Computed values

compound, space group, system, theory, Seebeck coefficient at 600 K (doping 1e+18 per cm³) [μV/K], Seebeck coefficient at 600 K (doping 1e+19 per cm³) [μV/K], Seebeck coefficient at 600 K (doping 1e+20 per cm³) [μV/K]
monoclinic Ca₁₁Al₁₄O₃₂, C2, conduction electrons, r²SCAN + SOC, -505, -309, -134